{"formula": "uncovered Ru(0001) versus amorphous Al₂O₃ with a surface density of 7.2 F per nm²", "case": "initial uptake of tricarbonyl(2,3-dimethylbutadiene)ruthenium with no inhibitor, precursor partial pressure 10 Pa", "xc": "transition-state theory on r2SCAN+rVV10 (no better than guessing on published processes)", "remark": "this method missed its lab check on sticking probabilities; first steps on ideal surfaces, not a film's selectivity; one patch of a glass that a learned potential made; the slab has a lower form; this approach missed its lab check on selectivity; uptake on Ru(0001) may be too high", "log10 of the uptake rate on Ru(0001) over that on fluorinated Al2O3 (150 °C)": 9.4, "log10 of the uptake rate on Ru(0001) over that on fluorinated Al2O3 (250 °C)": 8.6, "log10 of the uptake rate on Ru(0001) over that on fluorinated Al2O3 (350 °C)": 8.0}